Crystal  Symmetry  Theory  Result
orthorhombic CaZnGa$_2$  Cmcm  r2SCAN  Bader volume averaged over Ca sites 13.8 Å3; Bader volume averaged over Zn sites 18.8 Å3; Bader volume averaged over Ga sites 22.2 Å3
triclinic C$_{16}$H$_{12}$Mn$_3$N$_2$O$_{16}$  P$\bar{1}$  r2SCAN+rVV10  Bader volume averaged over N sites 11.8 Å3; Bader volume averaged over H sites 3.1 Å3; Bader volume averaged over Mn sites 10.1 Å3; Bader volume averaged over C sites 7.1 Å3; Bader volume averaged over O sites 16.1 Å3